DFT results

formula & symmetry & case & theory & remark & result \\
\hline
Ca2AgIn8 & P4/mmm, tetragonal & neutral Ag vacancy (VAg), cell size N_atoms = 44 & r²SCAN+D4 & - & density of states within about 0.4 eV of the Fermi level 0.415 states/eV per atom \\
CoAl3 & P-3m1 & - & GGA-PBEsol & - & elastic constant C12 83.92 GPa; elastic constant C13 66.12 GPa; elastic constant C33 233.2 GPa; elastic constant C44 32.27 GPa; largest spin moment on one atom 0.438 μB; Poisson's ratio (Hill average) 0.328 \\
NbPd & C2/m, monoclinic & (1 0 0) surface, slab thickness = 9.1 Å & HSE06 hybrid DFT & - & calculated band gap 0.00 eV \\
FeNbF6 & Fm-3m, cubic & neutral F vacancy (VF), cell size N_atoms = 32 & r2SCAN meta-GGA & - & mean outward shift of the defect site's first shell of neighbours -0.632 Å; largest shift of a host atom 0.765 Å \\
Pd3CuZn & Cmcm & (010) surface, 8.3 Å film & PET-OMat-S (machine-learned potential) & - & surface energy 1.47 J/m2 \\
Cs2FeH4 & I4/mmm, tetragonal & - & HSE12s & - & magnetic moment 0.57 μB/atom \\
RhPd2In4 & I4/mmm, tetragonal & neutral Rh on the In site (RhIn), vs. pure elements, 28 atoms/cell & vdW-DF-C09 & doubtful: it includes the strain energy of another functional's geometry & formation energy 0.72 eV \\
Au4Cu2ZrPbTe8 & Amm2 & - & SevenNet-0 (machine-learned potential) & - & volume 31.7 Å³/atom \\
LaCrS3 & Pnma, orthorhombic & (0 1 0) surface, slab thickness = 3.8 Å & HSEsol & - & calculated band gap 1.00 eV \\
Co5PdNi6 & Cmmm, orthorhombic & (0 1 0) surface, slab thickness = 10.4 Å & r2SCAN meta-GGA & - & mean distance to the nearest neighbour 2.442 Å; distance between the film's outermost nuclei 8.965 Å; shortest distance between two atoms 2.336 Å \\
Ga2AlSb3 & Pmm2, orthorhombic & Sn on the Ga site (SnGa) (site 2 of 3), 1 of 8 replaced & GGA-PBEsol & doubtful & substitution energy 0.75 eV \\
Y2RhGa3 & - & (10-10) slab, around 14 Å in thickness, indices relative to the ordered structure's axes, outermost Ga exchanged for Pb & HSEsol & - & density of states within about 0.2 eV of the Fermi level 0.310 states/eV per atom \\
TiMo3 & Fm-3m, cubic & (1 1 0) surface, slab thickness = 6.6 Å & DFT-LDA & - & work function 5.06 eV \\
FeCoAl2 & P4/mmm, tetragonal & Hg on the Al site (HgAl), +2.25% equibiaxial strain parallel to (001), Hg doping level 12.5% & r2SCAN meta-GGA & doubtful & density of states within about 0.4 eV of the Fermi level 0.548 states/eV per atom; spin polarisation near the Fermi level -39.33 %; net spin moment of the cell 8.254 μB; largest spin moment on one atom 2.699 μB \\
AlAsSiS & P3m1 & - & rVV10 & - & bulk modulus 35 GPa \\
W3Se2Te4 & P-6m2, hexagonal & Br on the Se site (BrSe), 1 of 8 replaced & HSEsol & doubtful & net spin moment of the cell 0.500 μB; largest spin moment on one atom 0.195 μB \\